formula; space group; functional; result; measured
PtWCl6; P-1; r2SCAN+rVV10; "volumetric mass density 5.25 g/cm^3; energy above the convex hull of competing phases 91 meV per atom; crystal binding energy relative to isolated atoms 3.69 eV per atom; D(EF) 0.19 per eV per atom"; -
α-Bi2Se3; -; r2SCAN+D4; "volumetric mass density 7.41 g/cm^3; energy above the convex hull of competing phases -73 meV per atom"; density = 7.7 g/cm³ (293 K)
CaMg12V5O18; Cm; r2SCAN+U; "volumetric mass density 4.13 g/cm^3; energy above the convex hull of competing phases 31 meV per atom"; -
Pd3Ge2O5; Cmmm; r2SCAN; "volumetric mass density 7.30 g/cm^3; energy above the convex hull of competing phases 249 meV per atom; crystal binding energy relative to isolated atoms 4.39 eV per atom; D(EF) 0.22 per eV per atom"; -
GeTeSe; #88; r2SCAN+rVV10; "volumetric mass density 4.17 g/cm^3; energy above the convex hull of competing phases 72 meV per atom; crystal binding energy relative to isolated atoms 3.19 eV per atom"; GeTeSe (β): density = 5.2 g/cm³ (phase obtained by shock compression)
BaAu3GaS4; #20; r2SCAN; "volumetric mass density 6.74 g/cm^3; energy above the convex hull of competing phases 54 meV per atom; crystal binding energy relative to isolated atoms 3.83 eV per atom"; -
W3O8; #12; r2SCAN+U; "volumetric mass density 6.45 g/cm^3; energy above the convex hull of competing phases 99 meV per atom"; -
Pd2HfO5; #62; r2SCAN; "volumetric mass density 8.64 g/cm^3; energy above the convex hull of competing phases 38 meV per atom; crystal binding energy relative to isolated atoms 5.30 eV per atom"; -